DFT results

Rh<sub>2</sub>CuSe<sub>4</sub> (space group No. 12) / r2SCAN / mean interband ε2 from 800 to 2500 nm: 23